r²SCAN with spin–orbit coupling gives electron carriers in CaSn2O4 (Imma, #74) a S at carrier concentration 1e+18 cm⁻³ and T = 900 K of -670 μV/K, a S at carrier concentration 1e+19 cm⁻³ and T = 900 K of -473 μV/K, a S at carrier concentration 1e+20 cm⁻³ and T = 900 K of -284 μV/K and a S at carrier concentration 1e+21 cm⁻³ and T = 900 K of -116 μV/K.
HSE06 with spin–orbit coupling predicts that holes in SbO(PO4) (C2/c) has a S at carrier concentration 1e+18 cm⁻³ and T = 900 K of 860 μV/K, a S at carrier concentration 1e+19 cm⁻³ and T = 900 K of 662 μV/K, a S at carrier concentration 1e+20 cm⁻³ and T = 900 K of 463 μV/K and a S at carrier concentration 1e+21 cm⁻³ and T = 900 K of 267 μV/K.
HSE06 with spin–orbit coupling predicts that p-type conduction in SrPdSi (P213, #198) has a S at carrier concentration 1e+18 cm⁻³ and T = 900 K of 25 μV/K, a S at carrier concentration 1e+19 cm⁻³ and T = 900 K of 25 μV/K, a S at carrier concentration 1e+20 cm⁻³ and T = 900 K of 25 μV/K and a S at carrier concentration 1e+21 cm⁻³ and T = 900 K of 27 μV/K.
r²SCAN with spin–orbit coupling predicts that electron carriers in ZnInAlTeSe3 (P1, #1) has a S at carrier concentration 1e+18 cm⁻³ and T = 900 K of -475 μV/K, a S at carrier concentration 1e+19 cm⁻³ and T = 900 K of -287 μV/K, a S at carrier concentration 1e+20 cm⁻³ and T = 900 K of -161 μV/K and a S at carrier concentration 1e+21 cm⁻³ and T = 900 K of -95 μV/K.
HSE06 with spin–orbit coupling gives electron carriers in MgSb4Se7 (C2/m, #12) a S at carrier concentration 1e+18 cm⁻³ and T = 900 K of -280 μV/K, a S at carrier concentration 1e+19 cm⁻³ and T = 900 K of -272 μV/K and a S at carrier concentration 1e+20 cm⁻³ and T = 900 K of -126 μV/K.
r²SCAN with spin–orbit coupling predicts that holes in BaPtS2 (Cmcm) (remark: The undoped crystal's own electrons and holes change the coefficient by 10 μV/K or more up to 10¹⁹ per cm³ at 300 K, up to 10²⁰ at 600 K and up to 10²⁰ at 900 K, and the second set's often at heavier doping and lower temperature too. Those values, of which some even have their sign reversed, hang on the gap, and on giving electrons and holes the same relaxation time. r2SCAN usually makes a gap too narrow. HSE06 gives these bands a gap of 0.92 eV) has a S at carrier concentration 1e+18 cm⁻³ and T = 900 K of -31 μV/K, a S at carrier concentration 1e+19 cm⁻³ and T = 900 K of -19 μV/K, a S at carrier concentration 1e+20 cm⁻³ and T = 900 K of 93 μV/K and a S at carrier concentration 1e+21 cm⁻³ and T = 900 K of 122 μV/K.
r²SCAN with spin–orbit coupling gives electron carriers in AgIn2SbTe2 (Cmc21, #36) (remark: The undoped crystal's own electrons and holes change the coefficient by 10 μV/K or more up to 10¹⁸ per cm³ at 600 K and up to 10¹⁹ at 900 K, and the second set's often at heavier doping and lower temperature too. Those values hang on the gap, and on giving electrons and holes the same relaxation time. r2SCAN usually makes a gap too narrow. HSE06 gives these bands a gap of 0.35 eV) a S at carrier concentration 1e+18 cm⁻³ and T = 900 K of -119 μV/K, a S at carrier concentration 1e+19 cm⁻³ and T = 900 K of -163 μV/K and a S at carrier concentration 1e+20 cm⁻³ and T = 900 K of -175 μV/K.
HSE06 with spin–orbit coupling gives electron carriers in BaSr2MgSi2O8 (P-3m1, #164) a S at carrier concentration 1e+18 cm⁻³ and T = 900 K of -525 μV/K, a S at carrier concentration 1e+19 cm⁻³ and T = 900 K of -329 μV/K and a S at carrier concentration 1e+20 cm⁻³ and T = 900 K of -151 μV/K.